DFT results

amorphous SiO2 with 4.1 OH per nm², carrying the product of O-H* + Ru(C6H6)(chd) → O-Ru(C6H6)(chd·H)*, reaction Ru(C6H6)(chd·H)* + H2 → RuH(C6H6)(chd·H)* + H* (with that H on an atom that held the fragment, and then RuC12H16 leaves to the gas), A = 1.45 nm², P = 10 Pa
functional: transition-state theory on r2SCAN+rVV10
remark: not checked against measurements; one patch of a glass that a learned potential made; the precursor's own reaction is doubtful; the reference surface relaxed to a lower form; the slab has a lower form; with estimated vibrations
Ea for desorption of the gaseous product (Arrhenius, 250 °C): 1.27 eV
log10 of the pre-exponential factor for product desorption in s⁻¹ at 250 °C: 19.1
log10(k_des/s⁻¹) of the gaseous product at 250 °C: 6.9

amorphous HfO₂ surface with an OH density of 6.7 nm⁻², reaction Ru(tmm)(CO)3 → Ru(tmm)(CO)2* + CO (Ru(tmm)(CO)3 = tricarbonyl(trimethylenemethane)ruthenium) at a full inhibitor layer of bis(dimethylamino)dimethylsilane (bound by SiMe2(NMe2)2 + H* → SiC4H12N* + C2H7N; 1.7 per nm²), less one molecule per cell,, A = 1.19 nm², P = 10 Pa
functional: transition-state theory on r2SCAN+rVV10
remark: not checked against measurements; one patch of a glass that a learned potential made; with estimated vibrations
Ea for desorption of the gaseous product (Arrhenius, 250 °C): 0.48 eV
log10 of the pre-exponential factor for product desorption in s⁻¹ at 250 °C: 13.9
log10(k_des/s⁻¹) of the gaseous product at 250 °C: 9.2

a-Si₃N₄ slab terminated by NH₂ (4.3 nm⁻²) and NH (4.3 nm⁻²), reaction N-H* + RuCpEt(CO)2 → N-RuEt(CO)2* + CpH (RuCpEt(CO)2 = dicarbonyl(cyclopentadienyl)(ethyl)ruthenium), A = 1.16 nm², P = 10 Pa
functional: transition-state theory on r2SCAN+rVV10
remark: not checked against measurements; its edge-sharing tetrahedra may be unusually reactive; one patch of a glass that a learned potential made; the slab has a lower form
Ea for desorption of the gaseous product (Arrhenius, 250 °C): 0.55 eV
log10 of the pre-exponential factor for product desorption in s⁻¹ at 250 °C: 17.0
log10(k_des/s⁻¹) of the gaseous product at 250 °C: 11.6

amorphous Al₂O₃ surface with an OH density of 7.2 nm⁻², reaction Mo(CO)6 → Mo(CO)5* + CO at a full inhibitor layer of butylamine (bound by BuNH2 + OH* → C4H10N* + H2O; 3.6 per nm²), less one molecule per cell,, A = 1.11 nm², P = 10 Pa
functional: transition-state theory on optB88-vdW//r2SCAN+rVV10
remark: not checked against measurements; one patch of a glass that a learned potential made; the separated products may be too high; the slab has a lower form; with estimated vibrations
Ea for desorption of the gaseous product (Arrhenius, 250 °C): 0.36 eV
log10(k_des/s⁻¹) of the gaseous product at 250 °C: 12.2